Computed values

optB86b-vdW run on gamma-germanium selenide in P63mc, #186 finished: D_calc = 5.24 g/cc, formation energy ΔEcp relative to the most competing phases = -93 meV per atom; vs measured: GeSe (Pnma): density 5.6 g/cm³
r2SCAN+U, scaled to measurement run on LiMgZnInO4 in I-4m2 finished: photoluminescence (PL) emission energy of divalent manganese from r2SCAN with a Hubbard U correction = 1.82 eV
r²SCAN run on W3CrTc8Si4 in Pm-3m finished: D_calc = 11.28 g/cc, formation energy ΔEcp relative to the most competing phases = -3 meV per atom, cohesive energy Ec = 6.33 eV per atom, N(EF) = 0.50 per eV per atom
r²SCAN run on HfPt5Sn2 in I4/mmm finished: D_calc = 14.27 g/cc, cohesive energy Ec = 5.86 eV per atom, N(EF) = 0.376 per eV per atom